Computed values

* InGaZnO$_{4}$ in the amorphous state, O atom (bonded to 2 In and 1 Ga; 3.19 Å from the defect) at an O vacancy holding one H (charge -1; as H on metal; the missing O was bonded to 1 In, 2 Ga and 1 Zn; nearest metals Ga at 1.8 Å, Ga at 2.1 Å, In at 2.3 Å, Zn at 2.4 Å and In at 3.7 Å): r²SCAN (remark: such values missed their lab check; a learned potential made the glass; metals trap two of the electrons, and in HSE06 such forms are almost never as stable as charge +1) ¹⁷O C_Q 4.52 MHz, EFG asymmetry parameter η 0.83